Simulation summary

| Compound | Space group | System | Method | Remark | Result |
|---|---|---|---|---|---|
| AlN (P63mc) at a doping level of 1.3×10²¹ cm⁻³ (2.78% substitution of Al by Pb) | - | periodic array of neutral dopants, at the undoped r2SCAN lattice, no spin-orbit coupling | DFT (r2SCAN) | not checked against measurements | mean energy of the majority-spin Pb p level in the conduction band (above the valence band edge) 5.50 eV; bottom of the majority-spin Pb p level in the conduction band (above the valence band edge) 5.27 eV; top of the majority-spin Pb p level in the conduction band (above the valence band edge) 5.71 eV; filling of the majority-spin Pb p level in the conduction band 0.0 %; share on Pb of the majority-spin Pb p level in the conduction band 30 % |
| an extra N atom in amorphous Ta50Si20N30 | - | in one cell, at the highest saddle of the easiest endless path, with nearby atoms Si 1.70, Si 1.78, Ta 2.11, Ta 2.19 Å away | DFT (r2SCAN) | a learned potential made the glass | AIM charge of N -2.12 e; approximate partial volume of N 9.9 Å^3; largest shift in a host atom's position (one silicon atom) 0.39 angstrom |
| B–O bond breaking by H₂PO₄⁻(aq) in the B(OH)F-OSi(OH)₃ cluster model of borosilicate glass | - | 3 further explicit waters, etchant at 1 mol/L, associative path | ωB97M-V/C-PCM//B3LYP-D4 | this method missed its lab check | Gibbs free energy of the reactant complex relative to the separated reactants at 25 °C -2.8 kJ/mol; free energy ΔG of the reaction intermediate referenced to infinitely separated reactants (adduct, 25 °C) -36.6 kJ/mol; free energy of the second transition state (B–O bond breaking and hydrogen transfer) with respect to the isolated reactants at 25 °C 8.3 kJ/mol; ΔG of the product complex vs. separated reactants (25 °C) -12.0 kJ/mol |
| HfO₂ with the monoclinic P21/c structure, La acceptors on 12.5% of the cation sublattice, O-site vacancies (3.12%) providing charge compensation | - | clamped to the polar phase's (001) plane at 0% biaxial strain, in its own lowest orientation, one quasi-random Hf28La4O62 cell | HSE06 on r2SCAN+rVV10 geometries | not checked against measurements | energy relative to the polar o-phase (Pca2_1) film -17.8 meV per formula unit |
| amorphous In-Zn oxide (In:Zn = 5:1) | - | O atom (neighbours In at 2.14 Å (which has 6 O), In at 2.16 Å (6 O), In at 2.17 Å (5 O), In at 2.21 Å (5 O); 3.04 Å from the defect) at an O vacancy (charge 0; the missing O was bonded to 3 In; nearest metals In at 2.3 Å, In at 2.3 Å, In at 2.4 Å, In at 2.8 Å and In at 3.2 Å) | LAK ΔSCF on r2SCAN geometries | not checked against measurements; a learned potential made the glass | O 1s core-level shift (CLS) from the mean O binding energy in the pristine film 0.19 eV |
| cubic InP | F4̄3m | Ge at the P position, charge 0, spin 1/2, about C1 symmetry, nucleus: P with 4 In at 2.55 to 2.57 Å, 4.25 Å from the atom with the most spin | DD-PBE0 on HSE06 geometries | sensitive to the k-mesh; the isotropic part lacks core polarization | isotropic component of the phosphorus-31 hyperfine tensor 12.1 MHz; ³¹P anisotropic hyperfine coupling constant b (A∥ = a + 2b) 17.0 MHz |
| CH₃-precovered (8.6 nm⁻²), Al-terminated Al₃Ta(110) with adsorbed Al(CH₃)₂Cl | - | 1.4 nm² cell | rev-vdW-DF2 | this method missed its lab check on clean surfaces; the layer has a lower arrangement that the search missed | adsorption energy, with more negative values meaning stronger binding -0.55 eV |
| CuAu-type In₀.₅Ga₀.₅As | - | Si–H complex (Si_{In}–Hᵢ), In and Ga in alternate (001) planes (the real alloy is mostly random), charge 0, Cs symmetry, local vibrational mode: the 3rd highest of 5, a bend or wag of H across its bond to Si | DFT (r2SCAN) | - | kinetic energy distribution (KED) fraction for the H atom in the defect 0.98; inclination to the c axis of the motion of the hydrogen atom in the defect 90 degrees |
| non-crystalline Ga-Zn oxide of metal composition Ga:Zn = 1:2 | - | O atom (neighbours Zn at 1.89 Å (which has 4 O), Zn at 1.92 Å (4 O), Zn at 2.00 Å (4 O), Zn at 2.13 Å (3 O); 3.31 Å from the defect) at an O vacancy (charge 0; the missing O was bonded to 1 Ga and 2 Zn; nearest metals Zn at 1.6 Å, Zn at 1.6 Å, Ga at 1.6 Å, Zn at 3.3 Å and Zn at 3.4 Å), 1 eV broadening, energy scale calibrated to ZnO's measured peak | r2SCAN with half a core hole | such values missed their lab check; a learned potential made the glass | leading-edge position of the O K-edge XAS at σ_abs = 0.25 Mb 531.70 eV; O K-edge XAS centroid (528–548 eV) 538.96 eV; E_peak (O K-edge XAS, peak 1 of 3) 535.6 eV; E_peak (O K-edge XAS, 2nd of 3 peaks) 540.2 eV; E_peak (O K-edge absorption, peak 3 of 3) 545.9 eV |
| cubic GaAs | - | As–S complex (As_{Ga}–S_{As}), charge +1, C3v symmetry, atom: the defect's S, with 3 Ga as neighbours | DFT (r2SCAN) | - | on-site force constant along the stiffest axis (all other atoms fixed) 9.98 eV/Å²; self-force constant along the middle principal axis with the rest of the lattice frozen 9.97 eV/Å²; minimum principal value of the onsite force-constant tensor Φii (all other atoms clamped) 3.27 eV/Å² |
| hydroxylated α-cristobalite SiO₂(101) (single silanols, 4.9 OH/nm²) | - | band of the torsion of OH bonded to Si (one mode per cell) at the reacting site before the step Hf-O-H* + GaMe3 → Hf-O-GaMe2* + CH4 (earlier: HfCl4 binds at O-H and loses Cl as HCl, then H2O replaces the grafted group's Cl with OH, releasing HCl (three times)), 1.6 nm² cell | r2SCAN+rVV10 | - | band composition (share of the assigned motion) 76 % |
| TiO₂ | I4₁/amd | anatase structure, in tension along [110], other stresses relaxed | DFT (r2SCAN) | not checked against measurements; approximate; only a few wavevectors were tested | elastic-instability-limited theoretical strength (true stress) 9.93 GPa; tensile engineering strain at first instability 5.4 % |
| non-crystalline Ga-Zn oxide of metal composition Ga:Zn = 1:5 | - | O atom (bonded to 4 Zn; 3.32 Å from the defect) at an O vacancy (charge +2; the missing O was bonded to 1 Ga and 3 Zn; nearest metals Zn at 1.8 Å, Zn at 2.1 Å, Zn at 2.3 Å, Ga at 2.5 Å and Zn at 3.2 Å) | DFT (r2SCAN) | such values missed their lab check; a learned potential made the glass | C_Q (e²qQ/h) of ¹⁷O -1.62 MHz; quadrupole asymmetry parameter η 0.73 |
| 4H-SiC | - | vacancy–F complex (v_{Si}–Fᵢ), in its lowest form at each charge | DD-r2SCAN | the spin is unsure; not checked against measurements | algebraically smallest eigenvalue of Pij, the elastic dipole tensor, in the 0 charge state (positive if the crystal expands) 9.3 eV; P2 (q = 0), elastic dipole tensor eigenvalue with P1 ≤ P2 ≤ P3 (positive for expansion) 9.3 eV; P1 in the 0 charge state (elastic dipole principal values ordered P1 ≥ P2 ≥ P3, positive for dilatation of the crystal) 13.4 eV |
| GaSb-I | - | Cu at the Ga position, charge -2 | DFT (PBEsol) | the host's gap nearly or wholly closes in this functional | stretching force constant between copper and each of its 4 nearest antimony atoms 4.7 eV/Å² |
| CH₃C* → CH₂C* + H* step on a θ-CuAl₂(101) slab with mixed Al/Cu termination | - | - | harmonic transition-state theory on RPBE//rev-vdW-DF2 | - | log10 of the forward rate constant in s⁻¹ at 200 °C 1.6; log10 of the forward rate constant in s⁻¹ at 300 °C 3.5; log10 of the forward rate constant in s⁻¹ at 400 °C 4.9 |
| gas-phase dissociative electron attachment e⁻ + Sc(NMe2)2(OH) → Sc(NMe2)2⁻ + OH | - | - | ωB97M-V//ωB97X-D3(BJ) | not checked against measurements | thermochemical reaction threshold ΔE(0 K) 4.98 eV |
| fluorinated monoclinic HfO2(001), with 7.6 bridging F per nm² | - | surface Hf atom (bonded to 5 O and 2 F, and to F of the adsorbate; 1.5 Å below the adsorbate-free surface's top heavy atom) beside intact adsorbed MoF6, coverage 0.95 per nm² | r2SCAN+rVV10 | one of several forms of this termination; the surface is metastable, as it has a lower form; partly dissociated, with a bond stretched by over 18%; at best metastable, as a reacted form is lower | Hf-O bond length (min) 2.02 angstrom; length of the longest hafnium–oxygen bond 2.26 angstrom; Hf-F bond length (min) 2.06 angstrom; length of the longest hafnium–fluorine bond 2.13 angstrom; substrate–adsorbate bond distance d(Hf–F) 2.43 angstrom |
| the reaction MoO2Br2* → MoO2Br* + Br* on Si-terminated Mo3Si(110) precovered with 17.7 Mo per nm² | - | 1.35 nm² cell | rev-vdW-DF2 | this method missed its lab check on clean surfaces' barriers; the clean surface's value is doubtful | transition-state energy relative to that on the clean surface, both referenced to the gas phase -4.60 eV |
| amorphous In-Ga-Zn-O (In:Ga:Zn = 1:3:2) | - | O atom (neighbours Ga at 1.86 Å (which has 4 O), Ga at 2.04 Å (5 O), Zn at 2.14 Å (5 O), In at 2.41 Å (6 O); 2.33 Å from the defect) at an O vacancy (charge +2; the missing O was bonded to 2 Ga and 1 Zn; nearest metals Ga at 2.0 Å, Zn at 2.2 Å, Ga at 2.2 Å, Ga at 2.9 Å and Ga at 2.9 Å) | LAK on r2SCAN geometries | such values missed their lab check; a learned potential made the glass | C_Q (e²qQ/h) of ¹⁷O -2.26 MHz; quadrupole asymmetry parameter η 0.48 |
| Rh(111) (clean surface) | - | ordered monolayer of the phosphonic acid C12H27O3P (R-PO(OH)2 → RPO3* + H2, R = dodecyl), 4.02 molecules per nm², 1 per cell | BEEF-vdW on rev-vdW-DF2 geometries | this kind of calculation missed its lab check; such changes were mostly too negative | WF shift vs. uncoated substrate -0.85 eV |
| Hf(NEtMe)4 adsorbed on GaN(0001), with NH2 on three in four of the top Ga atoms and NH3 on the rest | - | coverage 0.95 per nm², intact | r2SCAN+rVV10 | the slab has an unscreened polarization field | slab deformation energy 0.01 eV; adsorbate strain energy (distortion/interaction analysis) 0.11 eV; interaction term of the adsorption energy, with adsorbate and surface in their deformed geometries -0.96 eV; adsorption energy contribution from nonlocal vdW correlation -0.72 eV |
| Y₂Si₂O₇ (amorphous) | - | one N2 molecule, at one cell's bottleneck, in a ring of 4 Y, 2 Si and 6 O atoms, centred 1.15 Å from the nearest atom of the undisturbed glass, closest contact N to O 2.32 Å, at the transition state | r2SCAN+rVV10 | a learned potential made the glass; bonds of the glass change; a lower path may be missing | highest harmonic frequency of the guest (host atoms fixed) 2420 cm-1; 2nd highest harmonic normal-mode frequency of the gas species with the glass network fixed 380 cm-1; 3rd highest harmonic frequency from the guest-only partial Hessian 340 cm-1; 4th highest harmonic normal-mode frequency of the gas species with the glass network fixed 270 cm-1; 5th highest harmonic normal-mode frequency of the gas species with the glass network fixed 220 cm-1 |
| corundum (Al₂O₃) | - | Hf–N complex (Hf_{Al}–N_{O}), in its lowest form at each charge | DD-r2SCAN | not checked against measurements | relaxation volume ΔV_rel of the +1 charge state, Fermi energy at the valence band edge 12.3 Å^3; relaxation volume in charge state +1 with the Fermi level at the conduction band minimum 20.3 Å^3 |